First-principles data

When a Si substitutional on Ga paired with a Ti substitutional on Ga (SiGa–TiGa) in monoclinic gallia (charge +1, spin 1/2, on the Ga site with 4 O at a mean 1.84 Å and the Ga site with 6 O at a mean 2.00 Å, about Cs symmetry, nucleus: Ti with 6 O at 1.96 to 2.14 Å, part of the defect and with the most spin) is calculated with r²SCAN on HSE06 geometries (remark: not checked against measurements), the quadrupole coupling eQVzz/h of ⁴⁷Ti is 40.2 MHz.

We ran DD-PBE0 on HSE06 geometries on a F substitutional on O paired with a Ti substitutional on Hf (FO–TiHf) in monoclinic hafnium dioxide (space group #14) (charge -1, spin 1, on the O site with 3 Hf at a mean 2.08 Å, about C1 symmetry, nucleus: Ti with 6 O at 2.13 to 2.34 Å and 1 F at 2.22 Å, part of the defect and with the most spin) (remark: not checked against measurements) and found that its quadrupole coupling eQVzz/h of ⁴⁷Ti is 18.7 MHz.

We ran PBEsol on HSE06 geometries on a Ti substitutional on Mg paired with a H interstitial (Ti_Mg–H_i) in rock-salt magnesia (charge 0, spin 1/2, about Cs symmetry, nucleus: Ti with 1 H at 1.62 Å and 6 O at 2.15 to 2.18 Å, part of the defect and with the most spin) (remark: not checked against measurements) and found that its quadrupole coupling eQVzz/h of ⁴⁷Ti is 43.9 MHz.

When a B substitutional on Si paired with a Ti substitutional on Si (BSi–TiSi) in β-trisilicon tetranitride (charge 0, spin 1/2, about Cs symmetry, nucleus: Ti with 4 N at 1.86 to 1.96 Å, part of the defect, 1.96 Å from the atom with the most spin) is calculated with r²SCAN on HSE06 geometries (remark: not checked against measurements), the quadrupole coupling eQVzz/h of ⁴⁷Ti is 21.2 MHz.

When Tc on Ti's site in rutile TiO2 (space group P42/mnm) (charge 0, spin 3/2, about D2h symmetry, nucleus: Ti with 6 O at 1.93 to 2.00 Å, 2.98 Å from the atom with the most spin, mean of 2 alike) is calculated with PBEsol on HSE06 geometries (remark: not checked against measurements), the quadrupole coupling eQVzz/h of ⁴⁷Ti is -14.6 MHz.

When a Ti substitutional on Hf paired with an Y substitutional on Zr (TiHf–YZr) in hafnium zirconate (HfZrO4) (space group #7) (polar orthorhombic phase, Hf and Zr in alternate (001) planes, charge 0, spin 1/2, about C1 symmetry, nucleus: Ti with 7 O at 1.93 to 2.29 Å, part of the defect, 2.03 Å from the atom with the most spin) is calculated with PBEsol on HSE06 geometries (remark: not checked against measurements; a lower, rearranged state exists), the quadrupole coupling eQVzz/h of ⁴⁷Ti is 34.2 MHz.